At the DFT-LDA level, ZrSi$_{3}$S$_{8}$ (space group P-3m1) (remark: doubtful: it includes the strain energy of another functional's geometry) shows an enthalpy of mixing ΔH$_{mix}$ from the P-3m1 end members SiS$_{2}$ and ZrS$_{2}$ of 118.1 meV per atom.

According to r²SCAN, the (11-20) surface plane of TiSiC$_{2}$ (space group R3m) (t$_{film}$ = 4.8 Å) has a surface energy of 2.40 J m-2.